First-principles data

* SnNb2O5 in No. 1: r²SCAN+rVV10 magnetic moment 0.00 μB/atom
* Ca2RhSi in No. 129: DFT-r2SCAN volume 31.3 Å³/atom
* MgAlPO in No. 119: r²SCAN+rVV10 magnetic moment 0.00 μB/atom
* Fe24BP11 in P-62m: DFT-r2SCAN calculated band gap 0.00 eV
* Mn4B6O12Te in I-43m: r²SCAN+U magnetic moment 0.00 μB/atom
* ordered BeAs0.5P1.5 in No. 44: DFT-HSE06 calculated least direct gap 0.17 eV
* AgRuO(PO4) in No. 12: r²SCAN+rVV10 density 5.85 g/cm³, energy above competing phases 68 meV/atom, cohesive energy 4.94 eV/atom
* CSb7 in P2/m: r²SCAN+rVV10 density 6.24 g/cm³, energy above competing phases 20 meV/atom, cohesive energy 3.39 eV/atom, states at Fermi level 0.06 per eV per atom
* Pd2SnRuTe6 in No. 10, compare: mixture: BEEF-vdW against the same mixture relaxed again energy in BEEF-vdW above the mixture of its competing phases 26 meV per atom
* IrB in P-6m2, (30-31) surface: DFT-r2SCAN surface energy 2.10 J/m2
* TiMo4Ga2 in Pmm2: DFT-r2SCAN formation energy -0.26 eV/atom
* Zr5GaBi in No. 194: DFT-r2SCAN volume 22.0 Å³/atom
* CBi in No. 147: r²SCAN+rVV10 volume 22.1 Å³/atom
* orthorhombic MnP: r²SCAN+rVV10 magnetic moment 0.00 μB/atom [experiment: saturation moment per atom = 0.6 μB]
* MgNiFeSnSe4 in P4mm: r²SCAN+rVV10 magnetic moment 0.02 μB/atom
* Fe2Pd3Zn in No. 65: DFT-r2SCAN magnetic moment 0.00 μB/atom